First-principles data

formula	symmetry	functional	remark	volume [Å³/atom]
Tl2NiBr4	P4/mmm	PBEsol	-	32
In$_{8}$Ga	#139	r²SCAN	-	25
ZnSnO$_{3}$ (zinc metastannate)	#5	PBEsol	-	17
Sc$_{2}$LiGa$_{2}$	#127	PBEsol	-	19
HgZn$_{2}$Se$_{3}$	#9	PET-OMat-S (machine-learned potential)	-	26
Ni2Fe2Pd3	Cm	SevenNet-l3i5 (machine-learned potential)	-	13
Nb$_{2}$GaN	#194	PBEsol	-	14
TaZn	#129	HSE03	-	17
MgPd3P	P21/m	r²SCAN	-	16
TaNb$_{2}$WMo$_{4}$	#10	HSE06	-	16
ScAlGeSe	#119	PBEsol	-	20
CrRuIrGa	F-43m	PET-OMat-S (machine-learned potential)	not the ground state	14